With HSE, we obtain for Hg2MnZnS2Se2 in P1, triclinic ((001) biaxial strain, ε = +1.5%) a net magnetic moment μ of 0.00 μB/atom. Calculations on NiCo2Pt in P4/mmm, tetragonal with r²SCAN yield a net magnetic moment μ of 1.28 μB/atom.